DFT results

According to r2SCAN+D4, MoZnTeO₆ (No. 18) has a ρ of 5.47 g/cm3 and an E_hull (compound itself excluded from the hull) of 8 meV atom⁻¹. When MoZnTeO6 (P21212) is measured, the density is 5.412 g/cm³ (orthorhombic, from X-ray cell).